Calculations on In5GaP5As (space group P3m1) with vdW-DF-cx yield a ΔE_f of -0.19 eV/atom.